Computed values

Crystal & Space group & Case & Functional & Remark & Result \\
\hline
first intermediate in the aqueous cleavage of the Si-Si bond of Si(OH)3-Si(SiH3)(GeH3)2 (a cluster model of SiGe) by OH⁻ & - & 3 further explicit waters, etchant at 1 mol/L, associative path; at this point: adduct & B3LYP-D4/C-PCM & - & interatomic distance r(Si-Si) for the bond to the departing group 2.377 angstrom \\
In-Ga-Zn oxide (amorphous, 3:2:1 metal atomic ratio) & - & O atom (bonded to 2 In and 1 Ga at 1.83 to 2.22 Å), pristine, quenched model 3 & r2SCAN & such values missed their lab check; a learned potential made the glass & ¹⁷O quadrupole coupling constant (C_Q) 4.09 MHz; EFG tensor asymmetry 0.49 \\
t-HfO$_{2}$ (001) slab in vacuum (P42/nmc, 2 cation layers) & - & Miller indices referred to a 3.6 × 3.6 × 5.2 Å cell, 2 H$_{2}$O adsorbed per 25 Å² surface cell on each side & PBEsol on r2SCAN+rVV10 geometries & not checked against measurements; it may have no barrier to the lower form; only metastable & excess energy over the bulk monoclinic (P21/c) polymorph and free H$_{2}$O molecules at 0 K 49.4 meV per cation \\
bare (111)-oriented Ir & - & band of the scissor of CH2 bonded to C and Ir (mixed with the C-C stretch of CH2 bonded to C and Ir; one mode per cell) at the reacting site after the step Pt(MeCp)Me3 → C9H15Pt* + H* (Pt(MeCp)Me3 dissociates at a C-H bond of the ring's methyl), cell area 1.0 nm² & PBEsol & not checked against measurements; the product may have lower forms & infrared band strength per cell for out-of-plane polarisation 0.2 km/mol \\
reaction NH* + O* → OH* + N* on Pt(111) & - & - & r2SCAN+rVV10//rev-vdW-DF2 & the same calculation in rev-vdW-DF2 missed its lab check & E$_{act}$ vs. separately adsorbed reactants 1.74 eV \\
non-crystalline InGaZnO$_{4}$ & - & reaction Ga-O + CH3OH → Ga-OCH3 + H-O of one molecule with one Ga-O bond, representative 1.86 Å Ga–O bond, attacked Ga with 5 O neighbours, leaving O with 2 Ga, 1 In, 1 Zn at 91°, 100°, 158° to the bond & r2SCAN+rVV10 & barely checked against measurements; a learned potential made the glass; other bonds change too; probably about 0.2 eV too low, to judge by coupled cluster on molecules; the search is unsure in glasses with a metal; the attacked bond doesn't fully break & transition-state energy above the molecule's lowest state beside the bond 0.79 eV \\
bare Ge(100), with buckled dimers (p(2×2)) & - & C atom (bonded to 3 H and O) of intact adsorbed SiMe3(OMe), coverage 0.78 per nm² & HSE06 ΔSCF on r2SCAN+rVV10 geometries & its lab check passed, but had no case like this & C 1s core-level binding energy (CLBE, from the surface's pre-adsorption vacuum level, aligned to one measured peak) 291.53 eV \\
tBuOH adsorbed on bare monoclinic ZrO2(-111) & - & coverage 0.75 per nm², intact & r2SCAN+rVV10 & at best metastable, as a reacted form is lower in r2SCAN+rVV10 & net Bader charge of the adsorbate 0.00 e; vacuum energy level shift on adsorption -0.57 eV \\
Ru & P6$_{3}$/mmc & freestanding 1.17 nm thick membrane with (10$\bar{1}$0) surface orientation, made, 10 atomic layers thick, both surfaces Ru-terminated and cut 0.78 Å above the subsurface layer, top surface covered by an ordered Cl overlayer of 8.7 atoms nm⁻² & PBEsol on rescaled r2SCAN geometries & functionals differ widely on its moments & largest local magnetic moment on any atom 0.16 μ_B; minimum local magnetic moment (negative if antiparallel to the largest) 0.00 μ_B; Σμ_i over all atoms in the 11-atom cell 0.19 μ_B \\
2H-MoTe$_{2}$ (P63/mmc) doped on the Te site to Br/(Br + Te) = 6.25% (1.6×10²¹ cm⁻³) & - & bulk, supercell with neutral dopants, fixed undoped r2SCAN+rVV10 lattice, Wyckoff site symmetry m, spin-orbit coupling omitted & HSE06 on r2SCAN+rVV10 geometries & not checked against measurements & calculated energy gap of the pure host crystal 1.181 eV \\
ordered Hf$_{0.5}$Zr$_{0.5}$O$_{2}$ & Pc & Y on the Hf site complexed with C on the O site, ordered phase of the alloy, minimum-energy defect configuration at each q & r2SCAN & not checked against measurements & lowest eigenvalue of the elastic dipole tensor in charge state -1, with the Fermi level at the VBM (positive for lattice expansion) 7.4 eV; middle of the three eigenvalues of the elastic dipole P, charge state q = -1, Fermi level pinned at the VBM, P > 0 for expansion 11.8 eV; maximum principal elastic dipole, charge -1, E$_{F}$ − E$_{VBM}$ = 0 (positive for expansion) 24.0 eV \\
Al$_{3}$Ni$_{2}$ & P$\bar{3}$m1 & P$_{\mathrm{i}}$ diffusion, stable site: P in place of Al, Al pushed out, fastest path inside the (001) plane, 1 bar partial pressure of both PH$_{3}$ and H$_{2}$, dilute, no compound forming & r2SCAN+rVV10 + harmonic transition-state theory on rescaled r2SCAN geometries and vibrations & not checked against measurements; one saddle of the network is mostly a move of host atoms, with an assumed prefactor; beyond the dilute limit, so only a formal value & log10 permeability in atoms/(m·s) at 800 °C 16.0 \\